Calculated properties

r2SCAN gives Cd3 S2 Te4 Zn3 (Pm) a hole mass (harmonic mean over directions) of 0.246 m_e.
r2SCAN predicts that Cs2 F2 I4 Pb1 (I4/mmm) (remark: doubtful) has a hole mass (harmonic mean over directions) of 0.831 m_e.
r2SCAN predicts that Ga1 N3 Sc2 (Amm2) has a hole mass (harmonic mean over directions) of 0.394 m_e.
HSE06+D3 gives Si6H14O5 (C2) (at 3 GPa) (remark: doubtful) a hole mass (harmonic mean over directions) of 1.912 m_e.
PBEsol+U gives Ge1 O8 Si1 Ti2 (I-4m2) a hole mass (harmonic mean over directions) of 1.880 m_e.
rev-vdW-DF2 gives HP1-SiS2 (-1.2% uniaxial strain parallel to [001]) a hole mass (harmonic mean over directions) of 1.331 m_e, an energy relative to the unstrained cell of 0.547 meV/atom and a uniaxial stress, positive in tension of -0.608 GPa.
TASK predicts that Hf3 S7 Se1 Sn1 (P3m1) has a hole mass (harmonic mean over directions) of 0.370 m_e.
r2SCAN+D3(BJ) gives As2 O3 (R3m) (-3% uniaxial strain parallel to [1-100]) a hole mass (harmonic mean over directions) of 1.131 m_e, an energy relative to the unstrained cell of 6.725 meV/atom and a uniaxial stress, positive in tension of -3.923 GPa.
r2SCAN gives Ag3 P11 (Cm) a hole mass (harmonic mean over directions) of 0.353 m_e.
PBEsol predicts that Al1 Hf1 La1 O5 (C2/c) has a hole mass (harmonic mean over directions) of 2.538 m_e and a median energy of the optical transitions of 8.807 eV.
r2SCAN+D3(BJ) predicts that Hf2SnS2Se4 (P3m1) has a hole mass (harmonic mean over directions) of 0.294 m_e.
PBEsol predicts that Al1 As1 In1 P1 (P3m1) (+3% uniaxial strain parallel to [1-100]) has a hole mass (harmonic mean over directions) of 0.163 m_e, an energy relative to the unstrained cell of 6.000 meV/atom and a uniaxial stress, positive in tension of 2.776 GPa.
r2SCAN gives La1 Na2 Se4 Y1 (P2/m) a hole mass (harmonic mean over directions) of 0.676 m_e.
rev-vdW-DF2 gives Ga3 In5 S1 Se7 (P3m1) a hole mass (harmonic mean over directions) of 0.250 m_e.
N12 gives MgNbFeAl (F-43m) (on the lattice of MgNbRuAl) (remark: doubtful) a hole mass (harmonic mean over directions) of 0.911 m_e.
mBEEF gives Ga2 Ge1 O6 Si1 (P31m) (at a pressure of 3 GPa) a hole mass (harmonic mean over directions) of 1.014 m_e.
HSE06+D3 gives Fe1 Nb2 S6 (Cm) (+1.6% strain along the [010] axis, no transverse cell relaxation) (remark: doubtful) a hole mass (harmonic mean over directions) of 2.099 m_e.
HSE06 predicts that Ca1 O6 Se1 Si1 (P312) (remark: doubtful) has a hole mass (harmonic mean over directions) of 5.214 m_e.
SOGGA gives Cl4 Li2 Mn1 (I-42m) (remark: doubtful) a hole mass (harmonic mean over directions) of 2.608 m_e.
AK13 gives Ca2 Ge1 P2 (Cmc2_1) a hole mass (harmonic mean over directions) of 0.461 m_e.
LDA gives Mo1 Te4 W1 (Amm2) a hole mass (harmonic mean over directions) of 1.516 m_e.
PBEsol predicts that TiRuO3 (R3c) has a hole mass (harmonic mean over directions) of 0.572 m_e.
GLLB-SC predicts that SeS (P1) (remark: doubtful) has a hole mass (harmonic mean over directions) of 0.864 m_e.
rVV10 predicts that C6H18SSi2 (C2/c) (at a pressure of 8 GPa) (remark: doubtful) has a hole mass (harmonic mean over directions) of 2.796 m_e.